{"formula": "cleavage of CH₂C(CH)CH₂* into CH₂C(C)CH₂* and H* on Al/Cu-terminated η2-CuAl(001) (setting with b shortest and a longest)", "xc": "rev-vdW-DF2", "remark": "this method missed its lab check", "activation barrier from the adsorbed reactant [eV]": 1.47}
{"formula": "β-Si3N4", "sg": "P63/m", "case": "Pd on Si's site, charge -3, spin 1/2, about C1 symmetry, nucleus: N with 2 Si at 1.63 to 1.65 Å and 1 Pd at 2.01 Å, 2.01 Å from the atom with the most spin", "xc": "DFT-HSE06", "net p spin on the atom (in its PAW sphere) [electrons]": 0.019}
{"formula": "tetragonal rutile SnO₂", "case": "Co_{Sn} defect, most stable configuration of each charge state", "xc": "DFT-r2SCAN", "remark": "the supercell may bias an open shell's anisotropy; not checked against measurements", "lowest principal value of the elastic dipole (positive if it expands the crystal) (charge 0) [eV]": -15.0, "middle principal value of the elastic dipole (positive if it expands the crystal) (charge 0) [eV]": -13.6, "highest principal value of the elastic dipole (positive if it expands the crystal) (charge 0) [eV]": -11.6}
{"formula": "intermediate in the aqueous oxidation of the Si-C bond of Si(OH)2F-CH2SiH3 (a cluster model of SiC or SiCO) by peracetic acid", "case": "3 further explicit waters, etchant at 1 mol/L, multistep oxidation; at this point: adduct", "xc": "ωB97M-V/SMD//B3LYP-D4", "Si-C Wiberg bond order (bond to the leaving group)": 0.73, "intrinsic atomic orbital charge on the central Si [e]": 1.82, "intrinsic atomic orbital charge on the leaving C [e]": -1.12}
{"formula": "HfO₂(-111) (monoclinic, fluorinated, F coverage 18.3 nm⁻²)", "case": "C atom (bonded to 3 F and C) of intact adsorbed CF3COOH, at a coverage of 0.76/nm²", "xc": "r2SCAN on r2SCAN+rVV10 geometries", "remark": "the surface is metastable, as it has a lower form; a bond of the surface opens", "Bader charge of C (ground state) [e]": 1.97, "Bader charge of C (with the core hole, counting its charge) [e]": 0.95, "adsorbate's gain of Bader electrons with the core hole (which overstates the charge transfer)": 0.09}
{"formula": "F-terminated α-Al₂O₃(0001) (10.2 F/nm²)", "case": "ligand transfer F* + SiCl(CH3)3 → Cl* + SiF(CH3)3, which hands Cl to a top Al atom (originally bonded to 2 O and 2 F), 1.37 nm² surface cell", "xc": "transition-state theory on r2SCAN+rVV10", "remark": "this method missed its lab check on barriers; the products lie above the transition state; the starting site has a lower form", "log10 of the rate of crossing the barrier in s⁻¹ (from the gas at 1 Torr, per free site, 150 °C)": 3.8, "log10 of the rate of crossing the barrier in s⁻¹ (from the gas at 1 Torr, per free site, 250 °C)": 3.2, "log10 of the rate of crossing the barrier in s⁻¹ (from the gas at 1 Torr, per free site, 350 °C)": 2.8, "log10 of the rate constant of crossing the barrier in s⁻¹ (from the adsorbed state, 150 °C)": 6.4, "log10 of the rate constant of crossing the barrier in s⁻¹ (from the adsorbed state, 250 °C)": 7.5, "log10 of the rate constant of crossing the barrier in s⁻¹ (from the adsorbed state, 350 °C)": 8.3}
{"formula": "Si(100)(2×1) with 0.5 ML NH₂ and 0.5 ML H paired on each dimer, with NH₂ confined to one side of the row", "case": "C atom (in C5H2F6O2; bonded to H and 2 C) of reacted hexafluoroacetylacetone (enol) (inserted into a surface Si-Si bond), at a coverage of 0.85/nm²", "xc": "HSE06 ΔSCF on r2SCAN+rVV10 geometries", "remark": "its lab check passed, but had no case like this; other products may be lower", "core-level C 1s binding energy (from the vacuum level of the adsorbate-free surface, calibrated to one measured line) [eV]": 289.20}
{"formula": "otherwise unpassivated Ge(001)-(2×1)", "case": "reaction SnH2* → Sn* + H2(g) (elimination from an adsorbed fragment; the group's H leaves with one of its own H atoms) bridging neighbouring atoms of two dimers in one row (Ge and Ge), 2.56 nm² surface cell", "xc": "RPBE//r2SCAN+rVV10", "remark": "not checked against measurements; a state with two lone dangling bonds may have a lower, spin-polarized form; the surface rearranged as it relaxed", "reaction energy (to the separated products) [eV]": -0.14, "reaction energy (to the adsorbed products, before desorption) [eV]": -0.10, "desorption energy of the gaseous product [eV]": -0.05}
{"formula": "SiO₂ on the basal planes of 4H-SiC", "case": "C atom (bonded to 4 Si at 1.77 to 1.87 Å; 2.8 Å from the defect's centre; 1.6 Å into the 4H-SiC from the interface at the Si face (0001) of 4H-SiC) at interstitial H (charge +1; 1.1 Å into the amorphous SiO2 from the interface at the Si face (0001) of 4H-SiC) in a stack", "xc": "PBEsol ΔSCF on HSE06 geometries", "remark": "atoms' shifts narrowly missed their lab check; one small model of the interface", "core-level C 1s binding-energy shift (relative to the same atom without the defect) [eV]": 1.48, "initial-state part of the C 1s shift (relative to the same atom without the defect) [eV]": 1.60, "final-state (screening) part of the C 1s shift (relative to the same atom without the defect) [eV]": -0.12}
{"formula": "rock salt PbSe", "case": "Na_{Pb} defect", "xc": "DD-RSH-CAM", "remark": "this method missed its lab check", "highest stable charge [e]": 0.00, "lowest stable charge [e]": -1}
{"formula": "Ga₂O₃ in the amorphous phase", "case": "O atom (bonded to 3 Ga; to 4 Ga without the defect; 2.32 Å from the defect) at an O vacancy (charge 0; the missing O was bonded to 3 Ga; nearest metals Ga at 1.7 Å, Ga at 1.7 Å, Ga at 2.1 Å, Ga at 3.1 Å and Ga at 3.2 Å)", "xc": "LAK on r2SCAN geometries", "remark": "such values missed their lab check; a learned potential made the glass", "quadrupole coupling C_Q of ¹⁷O [MHz]": 4.11}
{"formula": "O in-diffusion at Si-terminated PtSi(011)", "case": "a, b, c labelled so that b < a < c, 1.3 O atoms per square nanometre, from the lowest-energy site no deeper than 2.37 Å to the lowest-energy site between 2.37 and 4.73 Å deep", "xc": "rev-vdW-DF2 + harmonic transition-state theory", "remark": "not checked against measurements; metastable, as a structure with a displaced host atom lies lower", "log10 of the rate constant in s⁻¹ (200 °C)": 0.3, "log10 of the rate constant in s⁻¹ (300 °C)": 2.5, "log10 of the rate constant in s⁻¹ (400 °C)": 4.1}
{"formula": "silanol-terminated SiO₂ (α-cristobalite, (101) face) with 4.9 single ≡Si–OH sites per nm²", "case": "C atom (in C3H8O2V; bonded to 3 H and C; one of 2 alike) of the adsorbed product of the step O-VO(OiPr)2* → O-VHO(OiPr)* + Me2C=O (earlier: VO(OiPr)3 binds at O-H and loses OiPr as iPrOH), at a coverage of 0.61/nm²", "xc": "HSE06 ΔSCF on r2SCAN+rVV10 geometries", "remark": "not checked against measurements; the product may have lower forms", "core-level C 1s binding-energy shift (relative to C bonded to 3 H and C in gaseous VO(OiPr)3) [eV]": -0.06}
{"formula": "Ta(CH₃O)(NH₂)* → Ta(CH₃O)(NH)* + H* on the N-terminated ε-TaN(10-11) surface", "xc": "rev-vdW-DF2", "remark": "this method missed its lab check; the barrier may be too low, as DFT didn't follow the whole path", "activation barrier from the adsorbed reactant [eV]": 0.86}
{"formula": "amorphous In-Ga oxide (In:Ga = 2:1)", "case": "Ga atom (bonded to 4 O; 2.15 Å from the defect) at an O vacancy with one H 2.6 Å away (charge -1; as H on metal; the missing O was bonded to 2 In and 1 Ga; the metals nearest to the vacant site are In at 1.4 Å, In at 1.9 Å, Ga at 2.2 Å, In at 3.4 Å and In at 3.4 Å)", "xc": "LAK on r2SCAN geometries", "remark": "such values missed their lab check; a learned potential made the glass; metals trap two of the electrons, and in HSE06 such forms are almost never as stable as charge +1", "quadrupole coupling C_Q of ⁷¹Ga [MHz]": -8.2}
{"formula": "rutile TiO₂", "case": "Mo_{Ti} defect, total spin moment of 0 μB in the +2 charge state and 1 μB in the +1 charge state", "xc": "DFT-r2SCAN", "remark": "depends on the cell's size; this method missed its lab check", "transition level above valence band (+2/+1) [eV]": 1.68, "transition level below conduction band (+2/+1) [eV]": 0.53}
{"formula": "amorphous Ga-Zn oxide (Ga:Zn = 2:1)", "case": "Ga atom (neighbours O at 1.80, 1.83 and 1.91 Å; H at 1.68 Å; nearest metal Ga at 2.71 Å; 1.68 Å from the defect) at an O vacancy holding one H (charge +1; as H on metal; the missing O was bonded to 3 Ga; nearest metals Ga at 1.6 Å, Ga at 2.2 Å, Ga at 2.7 Å, Zn at 3.2 Å and Ga at 3.5 Å)", "xc": "LAK ΔSCF on r2SCAN geometries", "remark": "not checked against measurements; a learned potential made the glass; without the cell's charged background, about 0.2 eV higher per unit of positive charge", "core-level Ga 2p binding-energy shift (relative to its element's mean in the defect-free film) [eV]": 0.35}
{"formula": "bare W(110) surface", "case": "band of the up-and-down vibration of H bonded to three W (mixed with the in-plane vibration of H bonded to three W; one mode per cell) at the reacting site after the step aniline → NHPh* + H* (aniline dissociates at a bond to H), cell area 1.1 nm²", "xc": "DFT-PBEsol", "remark": "not checked against measurements; the product may have lower forms", "infrared intensity (per cell, field normal to the surface) [km/mol]": 0.7}
{"formula": "amorphous indium gallium zinc oxide with an atomic ratio of In:Ga:Zn = 2:1:1", "case": "O atom (bonded to 1 In and 2 Ga; 2.57 Å from the defect) at interstitial H (charge -1; as a hydroxyl; nearest metals Ga at 2.2 Å, Zn at 2.3 Å, In at 2.4 Å, In at 3.0 Å and In at 3.0 Å)", "xc": "DFT-r2SCAN", "remark": "not checked against measurements; a learned potential made the glass; it may ionize in a larger cell; metals trap two of the electrons, and in HSE06 such forms are almost never as stable as charge +1; without the cell's charged background, about 0.2 eV higher per unit of positive charge; with the core hole its sign may differ", "initial-state O 1s binding-energy shift (relative to its element's mean in the defect-free film) [eV]": -0.02, "initial-state O 1s binding-energy shift (relative to the same atom without the defect) [eV]": -0.20}
{"formula": "NbP", "sg": "I4₁md, no. 109", "case": "unsupported (112) film with a thickness of 1.09 nm, made, 10 atomic planes, different top and bottom terminations (top: Nb), ordered array of 3.4 O adatoms per nm² on the upper surface", "xc": "DFT-r2SCAN", "relaxed interlayer spacing (layers 1 and 2 from the top) [Å]": 0.304, "relaxed interlayer spacing (layers 2 and 3 from the top) [Å]": 1.859, "relaxed interlayer spacing (layers 3 and 4 from the top) [Å]": 0.375}
{"formula": "La at the Cu(111)/β-Si₃N₄(0001) coincidence interface", "case": "1 solute per 0.50 nm², 9:1 surface unit cell match, twist angle 0°, Si₃N₄ strain -0.3% and -0.3%", "xc": "RPBE", "remark": "the same calculation in r2SCAN missed its lab check; an idealized interface, with no sites tried inside the Si3N4; the conductor would break within itself first; the fracture surfaces are metastable", "Rice-Wang change in the work of separation per solute atom (negative if embrittling) (solute on the Cu fracture surface) [eV]": -0.14}
{"formula": "amorphous indium gallium zinc oxide with an atomic ratio of In:Ga:Zn = 5:1:6", "case": "O atom (bonded to 1 In and 3 Zn; 3.11 Å from the defect) at an O vacancy (charge +2; the missing O was bonded to 2 In and 2 Zn; nearest metals In at 2.2 Å, Zn at 2.5 Å, Zn at 2.5 Å, Zn at 2.9 Å and Zn at 3.2 Å)", "xc": "HSE06 on r2SCAN geometries", "remark": "such values missed their lab check; a learned potential made the glass; includes a lasting rearrangement of the glass; the sign means little, as η is near 1", "quadrupole coupling C_Q of ¹⁷O [MHz]": -1.91}
{"formula": "Sb monomer at an A step (square microfacet) on Au(111)", "xc": "transition-state theory on r2SCAN+rVV10", "remark": "this method missed its lab check on barriers", "rate per path of descending the step by a hop (25 °C) [s⁻¹]": 9000, "rate per path of descending the step by a hop (100 °C) [s⁻¹]": 440000, "rate per path of descending the step by a hop (250 °C) [s⁻¹]": 3.7e+07, "rate per path of descending the step by a hop (400 °C) [s⁻¹]": 4.4e+08}
{"formula": "amorphous indium gallium zinc oxide with an atomic ratio of In:Ga:Zn = 1:3:6", "case": "42 Zn atoms, defect-free, melt-quenched sample 7", "xc": "DFT-r2SCAN", "remark": "not checked against measurements; a learned potential made the glass", "standard deviation over atoms of the initial-state Zn 1s shift [eV]": 0.26, "lowest initial-state Zn 1s binding-energy shift (relative to their mean) [eV]": -0.42, "highest initial-state Zn 1s binding-energy shift (relative to their mean) [eV]": 0.67}
{"formula": "bixbyite In2O3", "sg": "Ia-3", "case": "Hg on In's site, on the In site with 6 O neighbours at a mean 2.19 Å, net spin 0 μB at charge +1 and 1 μB at charge 0", "xc": "HISS", "mass-weighted displacement ΔQ between the charge states (+1/0) [amu^½ Å]": 2.19, "largest displacement of an atom between the charge states (+1/0) [Å]": 0.19}
{"formula": "amorphous oxide of Ga and Zn in the atomic ratio 1:5", "case": "O atom (bonded to 2 Ga and 1 Zn; 3.37 Å from the defect) at interstitial H (charge +1; as a hydroxyl; nearest metals Zn at 2.4 Å, Zn at 2.6 Å, Zn at 3.1 Å, Ga at 3.1 Å and Zn at 3.1 Å)", "xc": "DFT-r2SCAN", "remark": "such values missed their lab check; a learned potential made the glass", "quadrupole coupling C_Q of ¹⁷O [MHz]": 5.34, "field-gradient asymmetry η": 0.27}
{"formula": "a parallel bilayer of CdI2-type ZnCl2 in AbC BcA stacking", "case": "sites lettered from the bottom, anions in capitals", "xc": "DFT (LDA)", "remark": "not checked against measurements", "valence band maximum relative to the vacuum above [eV]": -7.781, "conduction band minimum relative to the vacuum above [eV]": -3.435}
{"formula": "a free-standing (011) film of 8 cation layers cut from polar orthorhombic (Pca21) ZrO2", "case": "polar axis c, with 1 × (O replaced by N on the positive face and H⁺ added on the negative face) per 38 Å² cell", "xc": "r2SCAN+rVV10", "remark": "not checked against measurements; the bare film is only metastable; sensitive to the arrangement of H", "change in ionisation energy from the bare film (from the bulk band edge, mean of both faces) [eV]": 0.00}
{"formula": "InGaAs₂", "case": "In recoil, CuAu-ordered zinc-blende lattice, recoiling atom coordinated by 4 As, 144-atom supercell at 0 K, launched roughly 3° away from [111] (2° from the nearest bonded neighbour), 0.1 Å impact parameter on the As atom 2.6 Å ahead, one trajectory, recoil energy 10.9 eV", "xc": "r2SCAN molecular dynamics", "distance of the struck atom from its site (at 75.88 fs) [Å]": 1.10, "distance of the struck atom from its site (at 114.81 fs) [Å]": 1.12, "distance of the struck atom from its site (at 167.12 fs) [Å]": 1.32, "distance of the struck atom from its site (at 249.62 fs) [Å]": 1.67, "distance of the struck atom from its site (at 377.12 fs) [Å]": 1.13, "distance of the struck atom from its site (at 557.12 fs) [Å]": 0.50}
{"formula": "amorphous oxide of In and Ga in the atomic ratio 1:5", "case": "Ga atom (bonded to 4 O; 3.92 Å from the defect) at an O vacancy with one H 3.2 Å away (charge -1; as H on metal; the missing O was bonded to 3 Ga; the metals nearest to the vacant site are Ga at 1.6 Å, In at 1.8 Å, Ga at 2.1 Å, Ga at 3.1 Å and Ga at 3.4 Å)", "xc": "DFT-r2SCAN", "remark": "not checked against measurements; a learned potential made the glass; metals trap two of the electrons, and in HSE06 such forms are almost never as stable as charge +1; without the cell's charged background, about 0.2 eV higher per unit of positive charge; with the core hole its sign may differ", "initial-state Ga 1s binding-energy shift (relative to its element's mean in the defect-free film) [eV]": 0.05, "initial-state Ga 1s binding-energy shift (relative to the same atom without the defect) [eV]": 0.10}
{"formula": "decomposition of surface-bound MoOCl₃ to surface-bound MoOCl₂ and Cl on Mo(110) with 14.3 coadsorbed Al atoms per nm²", "case": "surface cell area 1.12 nm²", "xc": "optB88-vdW//rev-vdW-DF2", "remark": "the same calculation in rev-vdW-DF2 missed its lab check on clean surfaces' barriers", "energy of the transition state relative to the gas-phase reactant [eV]": -3.43, "energy of the transition state less that on the clean surface, both relative to the gas [eV]": 1.67}
{"formula": "Bi on Hf's site in amorphous Hf41Si11N48", "case": "mean over sites", "xc": "DFT-r2SCAN", "remark": "a learned potential made the glass", "Bader charge of Bi [e]": 0.40, "Bader volume of Bi [Å³]": 24.5, "magnetic moment of Bi [μB]": 0, "distance from Bi to its nearest atom [Å]": 2.37}